DFT results

crystal & symmetry & functional & average electron effective mass [m₀] \\
\hline
PaCaCl$_6$ & R-3 & r²SCAN+rVV10 & 6.60 \\